bare (100)-oriented germanium surface with asymmetric dimers in a primitive (2×2) pattern, C atom (bonded to 3 C and Ru) of intact adsorbed Ru(EtCp)2, surface concentration Γ = 0.78 nm⁻² | HSE06 ΔSCF on r2SCAN+rVV10 geometries (remark: not checked against measurements; partly dissociated, with a bond stretched by over 18%; less sure, as electrons probably drifted into a level that the hole pulls down) | core-level C 1s binding-energy shift (relative to C bonded to 3 C and Ru in gaseous Ru(EtCp)2) 0.05 eV
clean m-ZrO$_{2}$($\bar{1}$11), C atom (bonded to 3 H and N; C-N 1.47 Å; one of 9 alike) of intact adsorbed Ta(NMe2)5, surface concentration Γ = 0.75 nm⁻² | PBEsol ΔSCF on r2SCAN+rVV10 geometries (remark: not checked against measurements; partly dissociated, with a bond stretched by over 18%) | shift of the C 1s binding energy relative to C bonded to 3 H and N in gaseous Ta(NMe2)5 -0.38 eV
hydroxylated anatase TiO$_{2}$(001) slab with 4.7 terminally bound OH per nm² of surface, C atom (in C6H16N2Ti; bonded to 2 H, N and C; one of 2 alike) of the adsorbed product of the step O-H* + O-Ti(NEtMe)3* → (O)2Ti(NEtMe)2* + HNEtMe (earlier: Ti(NEtMe)4 binds at O-H and loses NEtMe as HNEtMe), surface concentration Γ = 0.78 nm⁻² | HSE06 ΔSCF on r2SCAN+rVV10 geometries (remark: not checked against measurements; the real surface's full reconstruction is left out; the product may have lower forms) | core-level C 1s binding-energy shift (relative to C bonded to 2 H, N and C in gaseous Ti(NEtMe)4) 0.23 eV
bare MgO(100) surface, C atom (bonded to H, O and 2 C) of intact adsorbed AlMe2(OiPr), surface concentration Γ = 0.71 nm⁻² | r2SCAN ΔSCF on r2SCAN+rVV10 geometries (remark: not checked against measurements) | C 1s XPS chemical shift vs. C bonded to H, O and 2 C in gaseous dimethylaluminium isopropoxide -0.92 eV | initial-state part of the C 1s shift (relative to C bonded to H, O and 2 C in gaseous AlMe2(OiPr)) -0.10 eV | final-state part of the C 1s core-level shift relative to C bonded to H, O and 2 C in gas-phase AlMe2(OiPr) -0.82 eV
bare Ru(0001), C atom (bonded to H, 2 C and Hf, and to Ru of the surface) of intact adsorbed Hf(MeCp)2Me(OMe), coverage 0.63 per nm² | PBEsol ΔSCF on r2SCAN+rVV10 geometries (remark: not checked against measurements; partly dissociated, with a bond stretched by over 18%; at best metastable, as a reacted form is lower) | core-level C 1s binding-energy shift (relative to C bonded to H, 2 C and Hf in gaseous Hf(MeCp)2Me(OMe), a mean over 4 such atoms, after adding the adsorbate-free surface's work function) -0.11 eV
4H-SiC, C$_{\mathrm{Si}}$–Sc$_{\mathrm{Si}}$, 4H polytype, charge -1, on the Si site with 4 C at 1.88 to 1.89 Å, atom: C with 4 C at 1.60 to 1.71 Å, part of the defect | HSE06 ΔSCF on r2SCAN geometries (remark: such values missed their lab check) | C 1s core-level binding energy shift relative to the average over C sites in the perfect crystal 3.01 eV
α-cristobalite SiO$_{2}$(101) surface with 4.9 single silanol groups per nm², C atom (in C2H6O2Sb; bonded to 2 H, O and C) of the adsorbed product of the step O-Sb(OEt)2* + H2O → O-Sb(OH)(OEt)* + EtOH (earlier: Sb(OEt)3 binds at O-H and loses OEt as EtOH), surface concentration Γ = 0.61 nm⁻² | PBEsol ΔSCF on r2SCAN+rVV10 geometries (remark: not checked against measurements; the product may have lower forms; less sure, as electrons probably drifted into a level that the hole pulls down) | core-level C 1s binding-energy shift (relative to C bonded to 2 H, O and C in gaseous Sb(OEt)3) 0.56 eV
C in Fd-3m, Ge on C's site next to interstitial C, charge -2, atom: C with 3 C at 1.32 to 1.38 Å, part of the defect | PBEsol ΔSCF on r2SCAN geometries (remark: such values missed their lab check; one k-point can split like atoms by about 0.3 eV) | C 1s BE shift vs. pristine crystal -7.04 eV
α-Al$_{2}$O$_{3}$ with a hydroxylated (0001) facet carrying terminal OH at 5.1 nm⁻² and bridged OH at 5.1 nm⁻², C atom (bonded to H and 2 C; one of 3 alike) of intact adsorbed pyridine, surface concentration Γ = 0.73 nm⁻² | HSE06 ΔSCF on r2SCAN+rVV10 geometries (remark: not checked against measurements; a bond of the surface opens) | core-level C 1s binding-energy shift relative to C bonded to H and 2 C in gaseous pyridine, a mean over 3 such atoms 0.64 eV
amorphous InGaZnO$_{4}$ with a surface OH density of 6.9 nm⁻², C atom (in a molecule with no bond to the surface; bonded to H, 2 C and Ru; one of 8 alike) of intact adsorbed Ru(EtCp)2, surface concentration Γ = 0.86 nm⁻² | r2SCAN ΔSCF on r2SCAN+rVV10 geometries (remark: not checked against measurements; one small patch, and a learned potential made the glass; the surface is metastable, as it has a lower form) | core-level C 1s binding-energy shift (relative to C bonded to H, 2 C and Ru in gaseous Ru(EtCp)2, a mean over 8 such atoms) -0.57 eV | initial-state part of the C 1s shift (relative to C bonded to H, 2 C and Ru in gaseous Ru(EtCp)2, a mean over 8 such atoms) 0.40 eV | final-state (screening) part of the C 1s shift (relative to C bonded to H, 2 C and Ru in gaseous Ru(EtCp)2, a mean over 8 such atoms) -0.97 eV
clean Mo(110), C atom (bonded to H, 2 C and Ru; one of 4 alike) of intact adsorbed Ru(EtCp)2, surface concentration Γ = 0.89 nm⁻² | PBEsol ΔSCF on r2SCAN+rVV10 geometries (remark: not checked against measurements; partly dissociated, with a bond stretched by over 18%; a charge-transfer final state, so the main line may lie higher) | core-level C 1s binding-energy shift (relative to C bonded to H, 2 C and Ru in gaseous Ru(EtCp)2, a mean over 4 such atoms, after adding the adsorbate-free surface's work function) -0.49 eV
bare TiN(100) surface, C atom (in C2H6N; bonded to 3 H and N; one of 2 alike) of the adsorbed product of the step ZrCp(NMe2)3 → Zr(C5H5)(NMe2)2* + NMe2*, surface concentration Γ = 0.86 nm⁻² | PBEsol ΔSCF on r2SCAN+rVV10 geometries (remark: not checked against measurements; the program warned about the relaxation's electronic state; the product may have lower forms; the hole is probably overscreened in this small cell) | C 1s binding energy plus the adsorbate-free surface's work function, minus the 1s binding energy of C bonded to 3 H and N in gas-phase ZrCp(NMe2)3 -1.87 eV
H-terminated Si(100)-(2×1) (one H per dimer atom), C atom (in C9H24HfN3; bonded to 3 H and N; one of 3 alike) of the adsorbed product of the step Si-H* + Hf(NEtMe)4 → Si-Hf(NEtMe)3* + HNEtMe, surface concentration Γ = 0.85 nm⁻² | HSE06 ΔSCF on r2SCAN+rVV10 geometries (remark: not checked against measurements; the product may have lower forms) | core-level shift of C 1s, referenced to C bonded to 3 H and N in isolated Hf(NEtMe)4, mean of 4 such atoms -0.45 eV
clean β-Si$_{3}$N$_{4}$(10$\bar{1}$0) surface, C atom (in C6H6N; bonded to H and 2 C; one of 4 alike) of reacted aniline (split into C6H6N (on Si) and H (on N)), surface concentration Γ = 0.76 nm⁻² | HSE06 ΔSCF on r2SCAN+rVV10 geometries (remark: not checked against measurements; other products may be lower; less sure, as electrons probably drifted into a level that the hole pulls down) | core-level C 1s binding-energy shift (relative to C bonded to H and 2 C in gaseous aniline, a weighted mean over 5 such atoms) 1.14 eV
hydroxylated wz-ZnO(0001) (5.6 μ-OH nm⁻²), C atom (in C2H6InO; bonded to 3 H and C) of the adsorbed product of the step O-InEt2* + H2O → O-InEt(OH)* + C2H6 (earlier: InEt3 binds at O-H and loses Et as C2H6), surface concentration Γ = 0.92 nm⁻² | PBEsol ΔSCF on r2SCAN+rVV10 geometries (remark: not checked against measurements; the slab has an unscreened polarization field; the product may have lower forms) | core-level C 1s binding-energy shift (relative to C bonded to 3 H and C in gaseous InEt3) -1.54 eV
clean Cu(111), C atom (bonded to 3 H and O; one of 3 alike) of intact adsorbed SiPh(OMe)3, surface concentration Γ = 0.67 nm⁻² | r2SCAN ΔSCF on r2SCAN+rVV10 geometries (remark: not checked against measurements) | core-level C 1s binding-energy shift (relative to C bonded to 3 H and O in gaseous SiPh(OMe)3, after adding the adsorbate-free surface's work function) -0.61 eV | initial-state part of the C 1s shift (relative to C bonded to 3 H and O in gaseous SiPh(OMe)3, after adding the adsorbate-free surface's work function) 1.50 eV | final-state (screening) part of the C 1s shift (relative to C bonded to 3 H and O in gaseous SiPh(OMe)3, after adding the adsorbate-free surface's work function) -2.11 eV